r²SCAN+rVV10 + harmonic transition-state theory on rescaled r²SCAN geometries and vibrations predicts that diffusion of interstitial F in trigonal W2C in P-31m, trigonal ((001) in-plane, fastest direction overall, F2 gas at 1 bar, extrapolated from infinite dilution assuming no compound forms) (remark: not checked against measurements; reaching this path from the most stable site may cost more) has a base-10 logarithm of the permeability in atoms per meter per second at 100 °C of 1.8, a base-10 logarithm of the permeability in atoms per meter per second at 400 °C of 9.0 and a base-10 logarithm of the permeability in atoms per meter per second at 800 °C of 12.4.